{"formula": "Ag7Te3Se", "sg": "Cm", "case": "neutral Vac_Ag (site 5 of 5), supercell size: 33 atoms", "xc": "HSE", "D(E) averaged from about 0.4 eV below to about 0.4 eV above EF [states/eV per atom]": 0.351}
{"formula": "SnGa3Pd", "sg": "P21/m", "xc": "r²SCAN", "shortest interatomic distance [Å]": 2.516}